First-principles data

We ran HSE06 on r2SCAN geometries on cobalt interstitial in amorphous GeS2 (q = +2, midgap Fermi level, mean over the most stable site in each supercell) (remark: not checked against measurements; a learned potential made the glass; the guest binds to a flaw of the glass in some cells) and found that its formation energy with μ_Co set to the energy of an isolated Co atom is -2.53 eV.

When Re on Al's site in RuAl (space group Pm-3m) (rich limits set by the pure elements or spontaneous vacancies, ignoring other compounds) is calculated with r2SCAN (remark: not checked against measurements), the Re impurity formation energy in the Ru-rich limit, referenced to bulk Re is -0.54 eV and the Re impurity formation energy in the Al-rich limit, referenced to bulk Re is 0.88 eV.

When I bound to the Al vacancy in Ni3Al (space group Pm-3m) (I coordination: 12 Ni, incl. E_f(V_Al) vs. elemental Al, I source: I2 gas) is calculated with RPBE on rescaled r2SCAN geometries (remark: not checked against measurements; run without spin, though r2SCAN would give the crystal moments), the heat of solution without zero-point correction is 3.83 eV and the E_sol incl. r2SCAN ZPE is 3.85 eV.

We ran r2SCAN on a Sb interstitial defect (Sb_i) in ZrC (space group Fm-3m) (remark: not checked against measurements; it pushes an atom of C off its site) and found that its E_sol(Sb) vs. bulk Sb is 8.14 eV.

When an extra Zn atom in amorphous HfO2 (charge 0, mean over cells' lowest sites) is calculated with r2SCAN (remark: not checked against measurements; a learned potential made the glass; charge or spin leaves the guest in some cells; the glass settled further in some cells), the solution energy with bulk zinc as the reference state is 1.79 eV and the formation energy with μ_Zn set to the energy of an isolated Zn atom is 0.31 eV.

When Ru substituting for Ni (Ru_Ni) in Ni3Si (space group Pm-3m) is calculated with PBEsol on r2SCAN geometries (remark: not checked against measurements), the solution energy of Ru relative to bulk Ru and bulk Ni is 0.99 eV.

When Ge substituting for Hf (Ge_Hf) in HfN (space group Fm-3m) (chemical-potential range limited by precipitation of the pure elements or by vacancies forming spontaneously, without other compounds as competing phases) is calculated with optB86b-vdW on r2SCAN geometries (remark: not checked against measurements), the Ge impurity formation energy in the Hf-rich limit, referenced to bulk Ge is 4.77 eV and the Ge impurity formation energy in the N-rich limit, referenced to bulk Ge is 3.11 eV.

When Ga substituting for Nb (Ga_Nb) in Nb4N3 (space group I4/mmm) (lowest of the nonequivalent sites, elemental-reference or zero-vacancy-energy bounds for the rich limits, equilibrium with other compounds disregarded) is calculated with optB86b-vdW on r2SCAN geometries (remark: not checked against measurements), the Ga impurity formation energy in the Nb-rich limit, referenced to bulk Ga is 2.67 eV and the Ga impurity formation energy in the N-rich limit, referenced to bulk Ga is 0.66 eV.

When Hf substituting for Al (Hf_Al) in Ru2Al3 (space group I4/mmm) (lowest of the nonequivalent sites, elemental-reference or zero-vacancy-energy bounds for the rich limits, equilibrium with other compounds disregarded) is calculated with RPBE on r2SCAN geometries (remark: not checked against measurements), the Hf impurity formation energy in the Ru-rich limit, referenced to bulk Hf is -1.43 eV and the Hf impurity formation energy in the Al-rich limit, referenced to bulk Hf is -0.31 eV.

When an extra Mo atom in amorphous Ge2As3Se5 (charge +1, Fermi level at mid-gap, mean over cells' lowest sites) is calculated with DD-PBE0 on r2SCAN geometries (remark: not checked against measurements; a learned potential made the glass; the guest binds to a flaw of the glass in some cells), the formation energy with μ_Mo set to the energy of an isolated Mo atom is -4.87 eV.

When an extra Sb atom in amorphous TaB2 (relaxed from the largest voids, mean over sites) is calculated with RPBE on r2SCAN geometries (remark: not checked against measurements; a learned potential made the glass), the solution energy with bulk antimony as the reference state is 3.62 eV.

When K substituting for Al (K_Al) in Mo3Al (space group Pm-3n) (chemical-potential range limited by precipitation of the pure elements or by vacancies forming spontaneously, without other compounds as competing phases) is calculated with optB86b-vdW on r2SCAN geometries (remark: not checked against measurements), the K impurity formation energy in the Mo-rich limit, referenced to bulk K is 7.11 eV and the K impurity formation energy in the Al-rich limit, referenced to bulk K is 8.02 eV.

We ran HSE06 on r2SCAN geometries on an extra Y atom in amorphous SiO2 with one OH group to six Si (charge +1, Fermi level at mid-gap, mean over cells' lowest sites) (remark: not checked against measurements; the glass is a bond-switching model) and found that its formation energy with μ_Y set to the energy of an isolated Y atom is -7.60 eV.

We ran optB86b-vdW on r2SCAN geometries on Ti substituting for Mo (Ti_Mo) in Mo3Si (space group Pm-3n) (remark: not checked against measurements) and found that its solution energy of Ti relative to bulk Ti and bulk Mo is -0.93 eV.

When Bi substituting for C (Bi_C) in WC (space group P-6m2) (chemical-potential range limited by precipitation of the pure elements or by vacancies forming spontaneously, without other compounds as competing phases) is calculated with PBEsol on r2SCAN geometries (remark: not checked against measurements), the Bi impurity formation energy in the W-rich limit, referenced to bulk Bi is 10.96 eV and the Bi impurity formation energy in the C-rich limit, referenced to bulk Bi is 11.45 eV.

When iridium interstitial in amorphous Hf2Si2O5N2 (q = -1, midgap Fermi level, mean over the most stable site in each supercell) is calculated with HSE06 on r2SCAN geometries (remark: not checked against measurements; a learned potential made the glass), the formation energy with μ_Ir set to the energy of an isolated Ir atom is -3.42 eV.

We ran PBEsol on r2SCAN geometries on an Au substitutional (Au_Zr) in Zr (space group P6_3/mmc) (remark: not checked against measurements) and found that its E_sol(Au) vs. bulk Au is -0.85 eV.

We ran PBEsol on r2SCAN geometries on Ru substituting for Si (Ru_Si) in Pd2Si (space group P-62m) (most stable of the symmetry-inequivalent sites) (remark: not checked against measurements) and found that its solution energy of Ru relative to bulk Ru and bulk Si is 4.12 eV.

We ran r2SCAN on Y substituting for Al (Y_Al) in AuAl2 (space group Fm-3m) (remark: not checked against measurements; may not be converged with the cell's size) and found that its solution energy of Y relative to bulk Y and bulk Al is 0.50 eV.

We ran r2SCAN on Sc on Mo's site in Mo2C (space group Pbcn) (remark: not checked against measurements) and found that its solution energy of Sc relative to bulk Sc and bulk Mo is -1.08 eV.

We ran RPBE on r2SCAN geometries on Au substituting for vanadium (Au_V) in V2AlC (space group P6_3/mmc) (remark: not checked against measurements) and found that its solution energy of Au relative to bulk Au and bulk V is 3.13 eV.

When a Hf substitutional (Hf_Ta) in Ta (space group Im-3m) is calculated with RPBE on r2SCAN geometries (remark: not checked against measurements), the E_sol(Hf) vs. bulk Hf is 0.44 eV.

We ran optB86b-vdW on r2SCAN geometries on a Pt interstitial defect (Pt_i) in Ti2AlC (space group P6_3/mmc) (remark: not checked against measurements) and found that its E_sol(Pt) vs. bulk Pt is -0.72 eV.

We ran r2SCAN on r2SCAN+rVV10 geometries on one triplet O2 molecule in amorphous-phase Nb2O5 (at the minimum-energy site of one simulation cell, centre 2.36 Å from the closest atom of the guest-free glass, closest contact O···O = 2.69 Å) (remark: not checked against measurements; a learned potential made the glass; the search can miss sites where the gas takes an electron or reacts) and found that its dissolution energy (referenced to the free gas, negative if favorable) is 0.13 eV.

When Zn substituting for C (Zn_C) in W2C (space group P-31m) (most stable of the symmetry-inequivalent sites) is calculated with r2SCAN (remark: not checked against measurements), the heat of solution of zinc (references: bulk Zn, diamond-phase carbon) is 4.32 eV.

We ran RPBE on r2SCAN geometries on a Sb interstitial defect (Sb_i) in Ta2AlC (space group P6_3/mmc) (remark: not checked against measurements; it pushes an atom of Al off its site) and found that its E_sol(Sb) vs. bulk Sb is 3.25 eV.

We ran RPBE on r2SCAN geometries on Fe substituting for N (Fe_N) in WN (space group Pm-3m) (chemical-potential range limited by precipitation of the pure elements or by vacancies forming spontaneously, without other compounds as competing phases) (remark: not checked against measurements) and found that its Fe impurity formation energy in the W-rich limit, referenced to bulk Fe is 1.67 eV and its Fe impurity formation energy in the N-rich limit, referenced to bulk Fe is 2.15 eV.

We ran RPBE on r2SCAN geometries on gold interstitial in amorphous Ni60Nb40 (largest interstitial voids as initial sites, relaxed, arithmetic mean over sites) (remark: not checked against measurements; a learned potential made the glass) and found that its solution energy with bulk gold as the reference state is 0.81 eV and its E_sol at the saddle point of the easiest hop, referenced to bulk Au is 1.85 eV.

When Sc interstitial in hydrogenated amorphous silicon nitride (a-SiN:H, 20 at.% H) (q = +3, midgap Fermi level, mean over the most stable site in each supercell) is calculated with r2SCAN+rVV10 on r2SCAN geometries (remark: not checked against measurements; the glass is a bond-switching model), the solution energy with bulk scandium as the reference state is 0.63 eV and the formation energy with μ_Sc set to the energy of an isolated Sc atom is -3.57 eV.

When Os substituting for Ti (Os_Ti) in TiAl3 (space group I4/mmm) is calculated with optB86b-vdW on r2SCAN geometries (remark: not checked against measurements), the solution energy of Os relative to bulk Os and bulk Ti is 0.60 eV.

We ran RPBE on r2SCAN geometries on Nb on Al's site in PtAl2 (space group Fm-3m) (remark: not checked against measurements) and found that its solution energy of Nb relative to bulk Nb and bulk Al is 1.40 eV.

When Be substituting for N (Be_N) in TaN (space group P-62m) is calculated with PBEsol on r2SCAN geometries (remark: not checked against measurements; may not be converged with the cell's size), the dissolution energy of Be with bulk Be and N2 as reference states is 5.24 eV.